Calculated properties

* KHF₂ (potassium bifluoride) [P6₃/mmc], in the TlHF₂ lattice: r2SCAN (remark: doubtful) hole mass (harmonic mean over directions) 6.825 m_e